First-principles data

ωB97M-V/SMD//B3LYP-D4 with no outer waters run on aqueous complexation reaction [Ga(H₂O)₆]³⁺ + C₇H₅N₂⁻ = [Ga(C₇H₆N₂)(OH)(H₂O)₄]²⁺ + H₂O, ligand, in any protonation state: benzimidazole (remark: this method missed its lab check; the method's mean absolute error on like measurements is 9.3 log units) finished: log10 of the binding constant at 25 °C = 24.1, standard Gibbs energy of reaction at 25 °C = -137.5 kJ/mol
DFT-PBEsol run on Ru2Al3 [I4/mmm], randomly placed Cl atoms on Al sites, 6.0 per 100 lattice sites, or 10% of the Al sites finished: root-mean-square displacement of the atoms from their lattice sites = 0.12 Å, largest principal strain against the perfect crystal at equal volume (in any cell, uncertain by up to 2 points) = 1.4 %
r²SCAN+rVV10 run on ordered Mg₀.₅Zn₀.₅Se [P-4m2, tetragonal], Li substitutional on Mg (Li_Mg), an ordered alloy finished: Bader charge of the Li atom (defect charge +1) = 0.87 e, Bader charge of the Li atom (defect charge -1) = 0.87 e
DFT-PBEsol run on bare Ir(111), band of the bend of CH bonded to two C and Ru (the 5th highest in wavenumber of 5 such; 3 modes per cell) at the reacting site after the step Ru(EtCp)2 → C14H17Ru* + H* (Ru(EtCp)2 dissociates at a C-H bond of an ethyl's CH3), 1.0 nm² cell (remark: not checked against measurements; the product may have lower forms) finished: infrared intensity (per cell, field normal to the surface) = 11 km/mol
DFT-r2SCAN run on rutile (titania), Tc substitutional on Ti (Tc_Ti), net spin 2 μB at charge +1 and 3 μB at charge 0 (remark: depends on the cell's size) finished: mass-weighted displacement ΔQ between the charge states (+1/0) = 2.08 amu^½ Å, largest displacement of an atom between the charge states (+1/0) = 0.09 Å
PBEsol on HSE06 geometries run on wurtzite aluminum nitride, Be substitutional on Al next to a Ge substitutional on Al (Be_Al–Ge_Al), charge -1, spin 1/2, about Cs symmetry, nucleus: Al with 4 N at 1.86 to 1.90 Å, 3.16 Å from the atom with the most spin, mean of 2 alike (remark: this charge is never the stable one) finished: quadrupole coupling eQVzz/h of ²⁷Al = 1.72 MHz, net spin on the atom (in its Voronoi cell) = 0.011 electrons
optB88-vdW//rev-vdW-DF2 run on the reaction Co(tmeda)Cl2* + SiCl3* → Co(tmeda)Cl* + SiCl4* on Si-terminated CoSi2(111), tmeda: tetramethylethylenediamine (remark: this method puts whole depositions too far uphill) finished: reaction energy (each species adsorbed separately) = 0.35 eV
PBEsol on HSE06 geometries run on monoclinic HfO2 [P21/c], Cd on Hf's site, charge -1, spin 1/2, about C1 symmetry, nucleus: Hf with 7 O at 2.04 to 2.25 Å, 2.13 Å from the atom with the most spin (remark: this charge is never the stable one) finished: net spin on the atom (in its Voronoi cell) = -0.006 electrons
harmonic transition-state theory on rev-vdW-DF2 run on RhCl(CO)₂* → RhCl(CO)* + CO* on Rh(111) precovered with 11.9 Al atoms/nm², slab cell with a surface area of 1.01 nm² (remark: this method missed its lab check on clean surfaces' barriers; the search may have missed a lower arrangement of the layer; may be too fast, as any rise to the separated fragments isn't counted) finished: log10 of the reaction probability per collision from the gas (300 °C) = 0.0
r²SCAN ΔSCF on r²SCAN+rVV10 geometries run on β-Si3N4(0001) with 6.0 NH2 and 6.0 NH per nm², N atom (in C9H17N2Zr; bonded to 2 C and Zr; accepting an H bond from N; one of 2 alike) of the adsorbed product of the step N-H* + ZrCp(NMe2)3 → N-Zr(C5H5)(NMe2)2* + HNMe2, coverage 0.67 per nm² (remark: not checked against measurements; the product may have lower forms) finished: core-level N 1s binding-energy shift (relative to N bonded to 2 C and Zr in gaseous ZrCp(NMe2)3, a mean over 3 such atoms) = -0.93 eV, initial-state part of the N 1s shift (relative to N bonded to 2 C and Zr in gaseous ZrCp(NMe2)3, a mean over 3 such atoms) = -0.14 eV, final-state (screening) part of the N 1s shift (relative to N bonded to 2 C and Zr in gaseous ZrCp(NMe2)3, a mean over 3 such atoms) = -0.79 eV
RPBE on r²SCAN geometries run on Ta2N [P-31m], dissolved V, rich limits set by the pure elements or spontaneous vacancies, ignoring other compounds (remark: not checked against measurements) finished: equilibrium activation energy of diffusion as an interstitial, from its most stable site (Ta-rich) = 6.93 eV, equilibrium activation energy of diffusion as an interstitial, from its most stable site (N-rich) = 8.11 eV
DFT-HSE06 run on 4H-silicon carbide [P6₃mc, hexagonal], Be substitutional on Si next to a Ga substitutional on Si (Be_Si–Ga_Si), 4H polytype, charge 0, spin 1/2, on the hexagonal site of Si and the hexagonal site of Si, about C1 symmetry, nucleus: Ga with 4 C at 1.97 to 2.09 Å, part of the defect, 3.57 Å from the atom with the most spin (remark: not fully relaxed; probably depends on the cell's size; the isotropic part lacks core polarization) finished: principal ⁶⁹Ga hyperfine value (smallest in size) = -25.6 MHz, principal ⁶⁹Ga hyperfine value (middle in size) = -39.8 MHz, principal ⁶⁹Ga hyperfine value (largest in size) = -43.8 MHz
transition-state theory on rev-vdW-DF2//r²SCAN+rVV10 run on clean AlAs(001) c(4×4)β, reaction PH2C(CH3)3(g) → PHC(CH3)3* + H* (dissociative adsorption) at the two atoms of one dimer (bare As and bare As), the dimer is the middle one of its block, 1.28 nm² cell (remark: r2SCAN+rVV10 missed its lab check on barriers) finished: log10 of the rate constant of crossing the barrier in s⁻¹ (from the adsorbed state, 400 °C) = 0.4, log10 of the rate constant of crossing the barrier in s⁻¹ (from the adsorbed state, 550 °C) = 2.7, log10 of the rate constant of crossing the barrier in s⁻¹ (from the adsorbed state, 700 °C) = 4.3
DFT-r2SCAN run on germanium [Fd-3m, cubic], Ge-site S at a perfect (undissociated) screw dislocation, Burgers vector 1/2⟨110⟩, line along ⟨110⟩, core structure: glide set, reconstructed with a double period, one defect per 16.1 Å of line (remark: this method missed its lab check in Si; the clean core has a lower form, which was corrected for) finished: binding energy to the dislocation (positive if they attract, Fermi level 0.05 eV above the valence band) = 1.39 eV, binding energy to the dislocation (positive if they attract, Fermi level 0.15 eV above the valence band) = 1.53 eV
ωB97M-V/SMD//B3LYP-D4 run on intermediate of the InF₂(H₂O)-NHIn(OH)₂(H₂O) + F⁻ reaction (In–N cleavage, aqueous, InN cluster model), 3 further explicit waters, etchant at 1 mol/L, a path on which the metal first binds the new group; at this point: with the bond whole and a new group other than water on the metal finished: In-N Wiberg bond order (bond to the leaving group) = 0.43, intrinsic atomic orbital charge on the central In = 1.60 e, intrinsic atomic orbital charge on the leaving N = -1.01 e
DFT-r2SCAN run on wurtzite gallium(III) nitride, B substitutional on Ga next to a N interstitial (B_Ga–Nᵢ), charge +1, Cs symmetry, local vibrational mode: the 3rd highest of 8 finished: harmonic wavenumber = 789 cm-1, harmonic wavenumber (¹⁰B in place of ¹¹B at the defect's B) = 810 cm-1
r²SCAN+rVV10 run on CO on the α-cristobalite SiO₂(101) facet with 4.9 NH₂ moieties per nm², coverage 0.61 per nm², intact (remark: the surface is metastable, as it has a lower form; at best metastable, as a reacted form is lower in r2SCAN+rVV10) finished: shortest nonbonded distance from adsorbate C to surface H = 2.50 Å, largest change in C-O bond length on adsorption = 0.000 Å
DD-r²SCAN run on rhombohedral LaAlO3 [R-3c], Si on Al's site next to a vacancy of O, in its lowest form at each charge (remark: rough, as the host's stress is far from linear; not checked against measurements) finished: relaxation volume (charge +1, Fermi level at the valence band top) = -4.9 Å³, relaxation volume (charge +1, Fermi level at the conduction band bottom) = -6.2 Å³, slope of the formation energy with tensile biaxial strain in the (001) plane (charge +1, Fermi level at the valence band top) = 120 meV/%, slope of the formation energy with tensile strain under uniaxial stress along [100] (charge +1, Fermi level at the valence band top, minimum over orientations) = -3 meV/%, slope of the formation energy with tensile strain under uniaxial stress along [100] (charge +1, Fermi level at the valence band top, maximum over orientations) = 46 meV/%
LAK on r²SCAN geometries run on non-crystalline In–Ga–Zn oxide with [In]:[Ga]:[Zn] = 1:3:6, O atom (bonded to 1 In, 2 Ga and 1 Zn at 1.90 to 2.18 Å), defect-free, quenched sample 5 (remark: such values missed their lab check; a learned potential made the glass) finished: quadrupole coupling C_Q of ¹⁷O = -1.88 MHz
harmonic transition-state theory on optB88-vdW//rev-vdW-DF2 run on AlH(CH₃)₂* dissociation to AlH(CH₃)* and CH₃* on the Al-terminated RuAl(100) surface at a precoverage of 5.6 Cl nm⁻², 1.07 nm² cell (remark: the same calculation in rev-vdW-DF2 missed its lab check on clean surfaces' barriers; the barrier may be too high, as the path starts above the reactants' lowest state; the search may have missed a lower arrangement of the layer; no saddle was found on the path) finished: log10 of the forward rate constant in s⁻¹ (200 °C) = 6.0, log10 of the forward rate constant in s⁻¹ (300 °C) = 7.5, log10 of the forward rate constant in s⁻¹ (400 °C) = 8.5, log10 of the backward rate constant in s⁻¹ (300 °C, per site at unit coverages) = 6.4, log10 of the reaction probability per collision from the gas (300 °C, if the layer doesn't block it) = 0.0
DFT-r2SCAN run on zincblende gallium(III) arsenide [F-43m, cubic], As-on-Ga antisite defect next to a B substitutional on Ga (As_Ga–B_Ga), charge +1, Cs symmetry, local vibrational mode: the 3rd highest of 3 finished: harmonic wavenumber = 489 cm-1, harmonic wavenumber (64-site cell, one k-point) = 501 cm-1, harmonic wavenumber (¹⁰B in place of ¹¹B at the defect's B) = 511 cm-1
harmonic transition-state theory on RPBE//rev-vdW-DF2 run on reaction Pt(CH3)3(Cp)* → Pt(CH3)2(Cp)* + CH3* on Si-terminated PtSi(011) (axes b < a < c) precovered with 3.8 CH3 per nm², 1.58 nm² cell (remark: the saddle is mainly another motion than the bond's breaking; may be too fast, as any rise to the separated fragments isn't counted; the reactant is unbound in this method, so this means little) finished: log10 of the forward rate constant in s⁻¹ (200 °C) = 4.3, log10 of the forward rate constant in s⁻¹ (300 °C) = 5.9, log10 of the forward rate constant in s⁻¹ (400 °C) = 6.9
r²SCAN+rVV10 run on bare Co(0001), Cl atom (in ClMoO2; bonded to Mo) of the adsorbed product of the step MoO2Cl2 → MoO2Cl* + Cl*, coverage 1.19 per nm² (remark: the product may have lower forms) finished: bond length Cl-Mo = 2.27 Å, height above the adsorbate-free surface's top heavy atom = 3.5 Å
r²SCAN+rVV10 run on hydroxylated wurtzite ZnO(0001) (5.6 bridging OH/nm²), F atom (bonded to Si; one of 4 alike) of intact adsorbed SiF4, coverage 0.92 per nm² (remark: the slab has an unscreened polarization field; a bond of the surface opens) finished: bond length F-Si = 1.58 Å, height above the adsorbate-free surface's top heavy atom = 2.7 Å